DFT results

bare TiN(100), reaction Mo(cht)(CO)3 → C10H7MoO3* + H* (by C-H scission, on the surface's metal atoms; Mo(cht)(CO)3 = tricarbonyl(cycloheptatriene)molybdenum) at a full inhibitor layer of pyridine (bound by pyridine → C5H4N* + ½ H2; 4.5 per nm²), less one molecule per cell,, 1.78 nm² cell, gas at 10 Pa by transition-state theory on rev-vdW-DF2//r2SCAN+rVV10 (remark: not checked against measurements; its electronic state is in doubt; with estimated vibrations) -> log10 of the rate constant from the adsorbed state in s⁻¹ at 250 °C -12.2
amorphous HfO$_2$ with 6.7 OH/nm², reaction O-[C2H6ClSi]* + Hf(NMe2)4 → O-Hf(NMe2)3* + [C2H6ClSi]NMe2 (Hf(NMe2)4 = tetrakis(dimethylamido)hafnium) at a full inhibitor layer of dichlorodimethylsilane (bound by SiMe2Cl2 + H* → SiC2H6Cl* + HCl; 3.3 per nm²), less one molecule per cell,, 1.19 nm² supercell, gas pressure 10 Pa by transition-state theory on ωB97M-V//r2SCAN+rVV10 (remark: not checked against measurements; an unconfirmed saddle; one patch of a glass that a learned potential made; with estimated vibrations) -> log10 of the rate constant from the adsorbed state in s⁻¹ at 250 °C -6.7
bare Ru(0001) slab, reaction Ru(tmm)(CO)3 → Ru(tmm)(CO)2* + CO* (Ru(tmm)(CO)3 = tricarbonyl(trimethylenemethane)ruthenium) at a full inhibitor layer of imidazole (bound by imidazole → C3H3N2* + ½ H2; 4.4 per nm²), less one molecule per cell,, 1.57 nm² supercell, gas pressure 10 Pa by transition-state theory on optB88-vdW//r2SCAN+rVV10 (remark: not checked against measurements; from a constrained structure, not a true saddle; the inhibitors move aside, over an unknown barrier; the top may be a constrained point on the way into the layer; with estimated vibrations) -> log10 of the rate constant from the adsorbed state in s⁻¹ at 250 °C 3.9
bare W(110) slab, reaction HfCp(OMe)3 → Hf(C5H5)(OMe)2* + OMe* (HfCp(OMe)3 = (cyclopentadienyl)trimethoxohafnium) at a full inhibitor layer of aniline (bound by aniline → C6H6N* + ½ H2; 2.7 per nm²), 1.48 nm² supercell, gas pressure 10 Pa by transition-state theory on optB88-vdW//r2SCAN+rVV10 (remark: not checked against measurements; from a constrained structure, not a true saddle; with estimated vibrations) -> log10 of the rate constant from the adsorbed state in s⁻¹ at 250 °C -21.3
a-Si$_3$N$_4$ with 4.3 NH$_2$/nm² and 4.3 NH/nm², reaction Mo(CO)6 → Mo(CO)5* + CO at a full inhibitor layer of octylphosphonic acid (bound by OctPO3H2 + NH2* → PC8H18O3* + NH3; 4.3 per nm²), 1.16 nm² supercell, gas pressure 10 Pa by transition-state theory on rev-vdW-DF2//r2SCAN+rVV10 (remark: not checked against measurements; from a constrained structure, not a true saddle; its edge-sharing tetrahedra may be unusually reactive; one patch of a glass that a learned potential made; other bonds change too; the slab has a lower form; with estimated vibrations) -> log10 of the rate constant from the adsorbed state in s⁻¹ at 250 °C -73.8
amorphous MoO3 with 4.1 OH per nm² (a model of molybdenum's native oxide), reaction [C4H9S]* + Ru(tmm)(CO)3 → [C4H9S]Ru(tmm)(CO)2* + CO (Ru(tmm)(CO)3 = tricarbonyl(trimethylenemethane)ruthenium) at a full inhibitor layer of butanethiol (bound by BuSH + OH* → C4H9S* + H2O; 4.1 per nm²), less one molecule per cell,, 1.46 nm² cell, gas at 10 Pa by transition-state theory on optB88-vdW//r2SCAN+rVV10 (remark: not checked against measurements; from a constrained structure, not a true saddle; one patch of a glass that a learned potential made; with estimated vibrations) -> log10 of the rate constant from the adsorbed state in s⁻¹ at 250 °C -5.2
amorphous Ta$_2$O$_5$ with 4.7 OH/nm², reaction Ru(tmm)(CO)3 → Ru(tmm)(CO)2* + CO (Ru(tmm)(CO)3 = tricarbonyl(trimethylenemethane)ruthenium) at a full inhibitor layer of butylphosphonic acid (bound by BuPO3H2 + OH* → PC4H10O3* + H2O; 4.7 per nm²), 1.27 nm² supercell, gas pressure 10 Pa by transition-state theory on HSE06-D3(BJ)//r2SCAN+rVV10 (remark: not checked against measurements; a structure isn't fully relaxed; from a constrained structure, not a true saddle; one patch of a glass that a learned potential made; other bonds change too; the inhibitors move aside, over an unknown barrier; the slab has a lower form; with estimated vibrations) -> log10 of the rate constant from the adsorbed state in s⁻¹ at 250 °C -87.1
bare CoSi2(111), ending in a Si-Co-Si trilayer, reaction [C5H14NSi]* + Ru(tmm)(CO)3 → [C5H14NSi]Ru(tmm)(CO)2* + CO (Ru(tmm)(CO)3 = tricarbonyl(trimethylenemethane)ruthenium) at a full inhibitor layer of (dimethylamino)trimethylsilane (bound by SiMe3(NMe2) → SiC5H14N* + H*; 2.7 per nm²), less one molecule per cell,, 1.10 nm² cell, gas at 10 Pa by transition-state theory on rev-vdW-DF2//r2SCAN+rVV10 (remark: not checked against measurements; from a constrained structure, not a true saddle; with estimated vibrations) -> log10 of the rate constant from the adsorbed state in s⁻¹ at 250 °C -16.9
Al$_2$O$_3$ (amorphous, bare surface), reaction [C6H6N]* + HfCl4 → Cl* + [C6H6N]HfCl3 at a full inhibitor layer of aniline (bound by aniline → C6H6N* + H*; 2.7 per nm²), less one molecule per cell,, 1.11 nm² supercell, gas pressure 10 Pa by transition-state theory on rev-vdW-DF2//r2SCAN+rVV10 (remark: not checked against measurements; from a constrained structure, not a true saddle; one patch of a glass that a learned potential made; the products lie above the transition state; with estimated vibrations) -> log10 of the rate constant from the adsorbed state in s⁻¹ at 250 °C -2.8
bare Cu(111) slab, reaction HfCl4 → HfCl3* + Cl* at a full inhibitor layer of CF3C2H4SH (bound by CF3C2H4SH → C3H4SF3* + ½ H2; 6.1 per nm²), less one molecule per cell,, 1.48 nm² supercell, gas pressure 10 Pa by transition-state theory on rev-vdW-DF2//r2SCAN+rVV10 (remark: not checked against measurements; the inhibitors move aside, over an unknown barrier; the reference layer relaxed to a lower form; the top may be a constrained point on the way into the layer; with estimated vibrations) -> log10 of the rate constant from the adsorbed state in s⁻¹ at 250 °C -4.2
2×1 reconstruction of Si(100) with one NH$_2$ and one H coadsorbed on each dimer and NH$_2$ at the same end of every dimer in a row, reaction N-H* + MoCl5 → N-MoCl4* + HCl at a full inhibitor layer of butanethiol (bound by BuSH + NH2* → C4H9S* + NH3; 3.4 per nm²), less one molecule per cell,, 1.18 nm² supercell, gas pressure 10 Pa by transition-state theory on HSE06-D3(BJ)//r2SCAN+rVV10 (remark: not checked against measurements; from a constrained structure, not a true saddle; the products lie above the transition state; with estimated vibrations) -> log10 of the rate constant from the adsorbed state in s⁻¹ at 400 °C 7.7
methylated amorphous SiO2 (a model of SiOCH), with 2.8 Si-CH3 and 1.4 OH per nm², carrying the product of Mo(CO)6 → Mo(CO)5* + CO, reaction Mo(CO)5* + H2 → Mo(CO)4(H2)* + CO, 1.45 nm² supercell, gas pressure 10 Pa by transition-state theory on optB88-vdW//r2SCAN+rVV10 (remark: not checked against measurements; one patch of a glass that a learned potential made; the ligand could probably leave far faster unaided; the slab may have a lower form) -> log10 of the rate constant from the adsorbed state in s⁻¹ at 250 °C 0.8
amorphous Si$_2$N$_2$O surface terminated with 1.7 NH$_2$, 3.4 OH and 3.4 NH groups per nm², reaction N-H* + RuCp2 → N-Ru(C5H5)* + CpH (RuCp2 = bis(cyclopentadienyl)ruthenium), 1.18 nm² supercell, gas pressure 10 Pa by transition-state theory on ωB97M-V//r2SCAN+rVV10 (remark: r2SCAN+rVV10 missed its lab check on sticking probabilities; its edge-sharing tetrahedra may be unusually reactive; one patch of a glass that a learned potential made; the slab has a lower form; with estimated vibrations) -> log10 of the rate constant from the adsorbed state in s⁻¹ at 250 °C -13.3
wurtzite CoO(0001) with 5.7 bridging OH per nm² (a model of cobalt's native oxide), reaction Mo(C6H6)2 → C12H11Mo* + H* (by C-H scission), 1.40 nm² cell, gas at 10 Pa by transition-state theory on HSE06-D3(BJ)//r2SCAN+rVV10 (remark: r2SCAN+rVV10 missed its lab check on sticking probabilities; a lower path may exist; with estimated vibrations) -> log10 of the rate constant from the adsorbed state in s⁻¹ at 250 °C -8.1
bare Co(0001), reaction [C4H7O]* + Ru(tmm)(CO)3 → [C4H7O]Ru(tmm)(CO)2* + CO (Ru(tmm)(CO)3 = tricarbonyl(trimethylenemethane)ruthenium) at a full inhibitor layer of butanal (bound by butanal → C4H7O* + ½ H2; 6.1 per nm²), less one molecule per cell,, 1.47 nm² cell, gas at 10 Pa by transition-state theory on rev-vdW-DF2//r2SCAN+rVV10 (remark: not checked against measurements; a structure isn't fully relaxed; from a constrained structure, not a true saddle; the reference layer relaxed to a lower form; with estimated vibrations) -> log10 of the rate constant from the adsorbed state in s⁻¹ at 250 °C -27.0
bare cubic TaN(100), distorted, reaction pyridine → C5H4N* + H* (by C-H scission, with the H going to the surface's N), 1.54 nm² cell, gas at 10 Pa by transition-state theory on optB88-vdW//r2SCAN+rVV10 (remark: r2SCAN+rVV10 missed its lab check on sticking probabilities; a structure isn't fully relaxed; its electronic state is in doubt; the ideal slab's distortion is peculiar to this cell; with estimated vibrations) -> log10 of the rate constant from the adsorbed state in s⁻¹ at 250 °C -2.2
Mo(110) + (2×1)-O(3-fold hollow) at θ = 1/2, reaction HfCp(NMe2)3 → Hf(NMe2)3* + C5H5* (HfCp(NMe2)3 = (cyclopentadienyl)tris(dimethylamido)hafnium), 1.12 nm² supercell, gas pressure 10 Pa by transition-state theory on rev-vdW-DF2//r2SCAN+rVV10 (remark: this method missed its lab check on sticking probabilities; a higher saddle may lie on the way; crowded by its periodic images; the saddle may be that of another motion; with estimated vibrations) -> log10 of the rate constant from the adsorbed state in s⁻¹ at 250 °C 4.2
hydroxylated monoclinic ZrO$_2$(-111), with 4.5 bridging OH per nm², carrying the product of O-H* + MoOCl$_4$ → O-MoOCl$_3$* + HCl, reaction MoOCl3* + H2 → MoHCl3(OH)*, 1.33 nm² supercell, gas pressure 10 Pa by transition-state theory on optB88-vdW//r2SCAN+rVV10 (remark: not checked against measurements; with estimated vibrations) -> log10 of the rate constant from the adsorbed state in s⁻¹ at 250 °C -8.0